First-principles data

Formula, Case, Functional, Minimum Cl-Ru distance from the solute [Å], Cl solute charge from Bader analysis [e], V_Voronoi of the Cl solute [Å3]
hcp-Ru STGB (11-23)[1-100] with Cl solute, "solute at its minimum-energy site, area per solute 0.83 nm²", DFT-r2SCAN, 2.30, -0.52, 15.5